With r2SCAN+rVV10, we obtain for the reaction La-O-H* + TiCl4 → La-O-TiCl3* + HCl (next cycle's ligand exchange; following O-H* + LaCp3 → O-La(C5H5)2* + CpH and then O-La(C5H5)2* + H2O → O-La(C5H5)(OH)* + CpH and then O-La(C5H5)(OH)* + H2O → O-La(OH)2* + CpH; the grafted La is bonded to two O and two OH of the surface) on hydroxylated α-cristobalite SiO2(101) (single silanols, 4.9 OH/nm²) (1.63 nm² supercell) (remark: the starting surface has a lower form) a saddle-point distance R(H···Cl) of the bond formed in the reaction of 1.61 angstrom, a saddle-point distance R(Ti···O) of the bond formed in the reaction of 1.77 angstrom, a TS bond length of the scissile O-H bond of 1.15 angstrom and a TS bond length of the scissile Ti-Cl bond of 3.26 angstrom.